## (-111)-oriented monoclinic HfO<sub>2</sub> after surface hydroxylation (2.3 × 10¹⁴ terminal and 2.3 × 10¹⁴ bridging OH groups/cm²), surface O atom (bonded to Hf, and to Mo of the adsorbate; accepting an H bond from O; 0.1 Å above the adsorbate-free surface's top heavy atom) beside the adsorbed product of the step O-MoO2Cl* + H2O → O-MoO2(OH)* + HCl (earlier: MoO2Cl2 binds at O-H and loses Cl as HCl), coverage 0.76 per nm²
r2SCAN+rVV10 results
remark: the product may have lower forms
bond length O-Hf: 2.20 Å
bond length O-Mo (to the adsorbate): 1.79 Å
hydrogen-bond length from H to its acceptor (accepted from O): 2.08 Å

## (101) surface of α-cristobalite SiO<sub>2</sub> with a single-silanol density of 4.9 nm⁻², O atom (in Cl3HfMgO; bonded to Hf and Mg) of the adsorbed product of the step Mg-O-H* + HfCl4 → Mg-O-HfCl3* + HCl (earlier: MgCp2 binds at O-H and loses Cp as CpH, then H2O replaces the grafted group's Cp with OH, releasing CpH), coverage 0.61 per nm²
r2SCAN+rVV10 results
remark: the product may have lower forms
bond length O-Hf: 1.82 Å
bond length O-Mg: 1.90 Å
height above the adsorbate-free surface's top heavy atom: 1.8 Å